{"formula": "cubic AgCu4Sn (331)", "sg": "F-43m", "xc": "r²SCAN", "surface formation energy [J/m²]": 1.26}
{"formula": "KCuS", "sg": "Pnma", "case": "(100) surface", "xc": "r²SCAN", "surface formation energy [J/m²]": 0.19}
{"formula": "trigonal O9Sc2V4 (11-20)", "sg": "P-3c1", "xc": "r²SCAN", "surface formation energy [J/m²]": 1.46}
{"formula": "AgCoO2", "sg": "P63/mmc", "case": "(10-10) surface, no spin", "xc": "r²SCAN+U", "surface formation energy [J/m²]": 1.32}
{"formula": "cubic Na7Tl (111)", "sg": "Fm-3m", "xc": "r²SCAN", "surface formation energy [J/m²]": 0.25}
{"formula": "Ag3NSeO3", "sg": "R3c", "case": "(10-11) surface", "xc": "r²SCAN+rVV10", "surface formation energy [J/m²]": 0.69}
{"formula": "orthorhombic Si3Ti2 (111)", "sg": "Fmmm", "xc": "r²SCAN", "surface formation energy [J/m²]": 1.47}
{"formula": "Ho2Ta2C3", "sg": "C2/m", "case": "(31-1) surface", "xc": "r²SCAN", "surface formation energy [J/m²]": 1.63}
{"formula": "MgCdO2", "sg": "Pna21", "case": "(320) surface", "xc": "r²SCAN", "surface formation energy [J/m²]": 1.20}
{"formula": "tetragonal ordered ZnSe0.5S0.5 (110)", "sg": "P-4m2", "xc": "r²SCAN+rVV10", "surface formation energy [J/m²]": 0.80}
{"formula": "half-Heusler MgNiSb (111)", "sg": "F-43m", "case": "non-spin-polarized", "xc": "r²SCAN", "surface formation energy [J/m²]": 1.09}
{"formula": "rhombohedral Gd6IrO12 (21-31)", "sg": "R-3", "xc": "r²SCAN", "surface formation energy [J/m²]": 1.03}
{"formula": "orthorhombic In3MgSc4 (100)", "sg": "Pmma", "xc": "r²SCAN+rVV10", "surface formation energy [J/m²]": 1.28}
{"formula": "cubic NTa3Zn3 (100)", "sg": "Fd-3m", "xc": "r²SCAN", "surface formation energy [J/m²]": 2.54}
{"formula": "tetragonal Cs4NbO4 (110)", "sg": "I-4", "xc": "r²SCAN+rVV10", "surface formation energy [J/m²]": 0.15}
{"formula": "In3Se2S2", "sg": "C2/m", "case": "(201) surface", "xc": "r²SCAN", "surface formation energy [J/m²]": 0.20}
{"formula": "cubic AgPd (110)", "sg": "Pm-3m", "xc": "r²SCAN", "surface formation energy [J/m²]": 1.26}
{"formula": "YGa3N4", "sg": "Cm", "case": "(11-1) surface", "xc": "r²SCAN", "surface formation energy [J/m²]": 1.23}
{"formula": "KNd(CO3)2", "sg": "Pmn21", "case": "(10-2) surface", "xc": "r²SCAN", "surface formation energy [J/m²]": 0.51}
{"formula": "α-hexacelsian (Al2BaO8Si2)", "case": "(0001)-oriented surface", "xc": "r²SCAN", "remark": "may be polar", "surface formation energy [J/m²]": 2.13}
{"formula": "monoclinic La4O9Sr3 (11-1)", "sg": "Cc", "xc": "r²SCAN", "surface formation energy [J/m²]": 0.95}
{"formula": "rhombohedral IrNi3Y2 (02-21)", "sg": "R-3m", "case": "non-spin-polarized", "xc": "GGA-PBEsol", "surface formation energy [J/m²]": 1.82}
{"formula": "cubic Os4PaSc3 (321)", "sg": "Im-3m", "xc": "r²SCAN", "surface formation energy [J/m²]": 2.27}
{"formula": "orthorhombic LaN2Ti2 (103)", "sg": "Immm", "xc": "r²SCAN", "surface formation energy [J/m²]": 1.15}